First-principles data

When CsRbFe<sub>2</sub>I<sub>8</sub> (cesium rubidium iron iodide) (C2/m, monoclinic) is calculated with r2SCAN+U+rVV10, the magnetization M is 0.00 μB per atom.

When Nb<sub>6</sub>Ba<sub>3</sub>Si<sub>4</sub>O<sub>26</sub> (P-62m, hexagonal) is calculated with HSE06, the calculated VBM–CBM gap is 3.87 eV.